Calculated properties

SrPd$_{2}$InGe [P4/nmm, No. 129]
functional: r²SCAN
density of states at the Fermi level: 0.53 per eV per atom

CaLa$_{2}$YSb$_{4}$ [P2/m, No. 10]
functional: r2SCAN+rVV10
unscreened Drude ħω_p: 2.56 eV
lowest principal unscreened plasma frequency: 2.41 eV
lowest plasmon excitation energy: 13.92 eV
solar-weighted absorptance of an optically thick sample: 63 %
T$_{vis}$ of a 10 nm film: 51 %
energy width ΔE of the hyperbolic window: 0.00 eV